First-principles data

| crystal | space group | case | theory | result | lab value |
|---|---|---|---|---|---|
| MgF2 | Pn-3m | - | DFT-r2SCAN | mass density 2.57 g/cm3; E_hull (compound itself excluded from the hull) 237 meV per atom; crystal binding energy relative to isolated atoms 4.75 eV per atom | MgF2 (P42/mnm): density = 3.2 g/cm³ (polycrystal, hot-pressed), cohesive energy = 363.7 kcal/mol (298 K) |
| CoRhZrTe6 | Pm | - | r2SCAN+rVV10 | volume 25.4 Å³/atom | - |
| KLaAg₆Sc₃SbO₁₂ | P312, no. 149 | start: r²SCAN | G0W0 from r2SCAN | lowest direct Eg^QP (G0W0 from r2SCAN) 2.90 eV; difference between the direct and fundamental band gaps (G0W0 from r2SCAN) 0.00 eV | - |
| antimony arsenide | Pnma, no. 62 | - | DFT-r2SCAN | K0 23 GPa | - |